At the HSE06 level, Mg3Ga3N5 in R-3m shows a computed bandgap of 1.3 eV.
According to r2SCAN0, MgBeAl2Si2N6 in P1 has a computed bandgap of 7.2 eV.
At the r²SCAN level, rhombohedral CrMnAg<sub>2</sub>Se<sub>4</sub> in R3m, no. 160 shows a computed bandgap of 0.0 eV.
At the HSE06 level, Ga15BiSb16 in I-43m shows a computed bandgap of 0.1 eV.
At the HSE06 level, BaIn4O7 in Cmcm shows a computed bandgap of 2.3 eV.
At the r²SCAN level, Al18AsN17 in I-42d shows a computed bandgap of 2.7 eV.
According to r2SCAN+rVV10, orthorhombic IrCoBi<sub>2</sub>Se<sub>2</sub> in P2<sub>1</sub>2<sub>1</sub>2<sub>1</sub>, no. 19 has a computed bandgap of 0.3 eV.
According to r2SCAN+rVV10, monoclinic HoNaGe<sub>2</sub>Te<sub>4</sub> in Pm, no. 6 (remark: 4f levels left out) has a computed bandgap of 1.0 eV.
At the HSE06 level, orthorhombic SnZr<sub>2</sub>O<sub>5</sub> in Iba2, no. 45 shows a computed bandgap of 3.3 eV.
At the r²SCAN level, rhombohedral Al<sub>6</sub>Au<sub>2</sub>Co<sub>5</sub> in R-3m, no. 166 shows a computed bandgap of 0.0 eV.
At the HSE06 level, tetragonal YOI in P4/nmm, no. 129 shows a computed bandgap of 4.5 eV.
At the HSE06 level, orthorhombic Ta<sub>2</sub>Mg<sub>5</sub>Li<sub>4</sub>O<sub>12</sub> in F222, no. 22 shows a computed bandgap of 4.8 eV.